Computed values

At the r2SCAN+rVV10 level, hexagonal Li2Ba2AsP (P-6m2, No. 187) shows a calculated band-gap energy of 1.30 eV.

According to HSE06 hybrid DFT, monoclinic Ag3ReBr2F6 (C2/m, No. 12) has a calculated band-gap energy of 1.42 eV.

According to r2SCAN+rVV10, orthorhombic CuSbS2 (Pnma, No. 62) has a calculated band-gap energy of 0.96 eV. In the lab, it shows a band gap of 1.5 eV (approximate).

At the HSE06 hybrid DFT level, monoclinic Y2ScIn3Te6 (C2/m, No. 12) shows a calculated band-gap energy of 0.07 eV.

At the r2SCAN meta-GGA level, tetragonal LaMgCu2Zn (I-4m2, No. 119) shows a calculated band-gap energy of 0.00 eV.

According to HSE06 hybrid DFT, monoclinic ZrSe3 (P2_1/m, No. 11) has a calculated band-gap energy of 1.04 eV. As measured, it has an optical gap of 1.25 eV (ZrSe3 type).

At the HSE06 hybrid DFT level, monoclinic CsPHS3 (Cm, No. 8) shows a calculated band-gap energy of 2.94 eV.

At the HSE06 hybrid DFT level, orthorhombic TaRhGe (Pnma, No. 62) shows a calculated band-gap energy of 0.00 eV.